Calculated properties

RhNiAl₂ in Fm-3m, (1 1 0) slab, t_film = 4.1 Å by HSE (remark: doubtful: it includes the strain energy of another functional's geometry) -> surface formation energy 1.8 J m⁻²
La₃Pt₂Cu₄, (001)-oriented slab, approximately 8 Å in thickness, {10-11}-oriented in the parent hexagonal frame, silver in place of the outermost copper by MVS -> E_vac − E_F 3.3 eV